{"compound": "Ba3Lu2O5Se", "space_group": "P4/mmm, No. 123", "method": "DFT-r2SCAN", "volume [Å³/atom]": 19.6}